| formula | case | functional | remark | result |
|---|---|---|---|---|
| HfO$_2$ on In$_3$GaZn$_2$O$_8$ (both amorphous) | O atom (bonded to 1 H at 0.97 Å, 1 Ga at 1.90 Å and 1 In at 2.21 Å; bonded to the added H; 6.3 Å into the amorphous In3GaZn2O8 from the interface) at W on In's site with added H (charge +4; 4.5 Å into the amorphous In3GaZn2O8 from the interface) in a stack | r2SCAN ΔSCF on HSE06 geometries | atoms' shifts narrowly missed their lab check; one small model of the interface; includes a wider rearrangement of the stack | O 1s core-level shift relative to the same atom in the defect-free structure 2.82 eV |
| an O vacancy holding one H in amorphous In-Al oxide (In:Al = 2:1) | Fermi level at the conduction band minimum, against ½O2 and ½H2 | DFT-r2SCAN | a learned potential made the glass; not checked against measurements; some of its traps are shallow in r2SCAN, and may ionise in a larger cell; at some sites another trap is over 1 eV lower | formation energy standard deviation among defect sites, charge -1 0.80 eV |
| SiH$_3$CH$_3$* dissociation to CH$_3$* and SiH$_3$* on the Si-terminated NbSi$_2$(10$\bar{1}$2) surface at a precoverage of 9.1 Cl nm⁻² | 1.53 nm² surface supercell | rev-vdW-DF2 | this method missed its lab check on clean surfaces' barriers; the surface itself rearranges; an adsorbed state may be short-lived; the layer has a lower arrangement that the search missed; the layer rearranges into a lower form than its reference; the search may have missed a lower arrangement of the layer; may include a further rebuilding of the surface; only an estimate, as no saddle converged | reaction barrier measured from the adsorbed reactant 1.42 eV |
| the aqueous conversion of [HfF4(H2O)4] (dodecahedral, singlet) to [HfF4(H2O)3] (capped trigonal prismatic, singlet) | balanced by liquid water | PBE0-D3(BJ)/SMD//B3LYP-D4 with no outer waters | not checked against measurements | standard Gibbs energy difference (products − reactants) at 25 °C -18.6 kJ mol⁻¹ |
| AlN(0001) surface precovered with 3/4 ML NH$_2$ and 1/4 ML NH$_3$ atop Al, with 6.0 HCl per nm² then adsorbed | removal of one surface atom as AlCl3(g), surface unit cell of 1.00 nm² | HSE06//r2SCAN+rVV10 | not checked against measurements; an upper bound; the polar slab has an unscreened field | E$_{rem}$, lowest value among the sites found, any ligands sourced from the surface 5.79 eV |
| amorphous In-Zn-O with In:Zn = 5:1 | In atom (bonded to 5 O and 1 H; to 6 O without the defect; 2.29 Å from the defect) at an O vacancy holding one H (charge +1; as H on metal; the missing O was bonded to 4 In; nearest metals In at 2.0 Å, In at 2.4 Å, In at 2.5 Å, In at 2.7 Å and Zn at 3.1 Å) | HSE06 on r2SCAN geometries | such values missed their lab check, which had only other elements; a learned potential made the glass | ¹¹⁵In NQCC (C_Q) 238 MHz |
| baddeleyite (zirconium(IV) oxide) | Mn replacing Zr, charge 0, spin 3/2, about C1 symmetry, nucleus: O with 1 Mn at 1.93 Å and 2 Zr at 2.18 to 2.21 Å, 1.93 Å from the atom with the most spin | DFT-HSE06 | - | ¹⁷O HFC principal value A$_{ii}$ (lowest in magnitude) -1.78 MHz; ¹⁷O principal hyperfine coupling constant (middle by magnitude) -4.36 MHz; ¹⁷O principal hyperfine coupling constant (largest in magnitude) 12.4 MHz; core correction A$_{1c}$ to the ¹⁷O Fermi-contact hyperfine coupling -1.38 MHz |
| hydroxylated (0001) surface of α-Al$_2$O$_3$ with a bridging OH coverage of 15.3 per nm² | ordered monolayer of the aminosilane C16H34F3NSi (O-H* + R-SiMe2(NMe2) → O-SiMe2R* + HNMe2, R = 12,12,12-trifluorododecyl), molecules packed at 3.41 per nm², 2 to a cell | rev-vdW-DF2 | this kind of calculation missed its lab check; such tilts were far too large | average tail tilt angle from the surface normal 47.5 ° |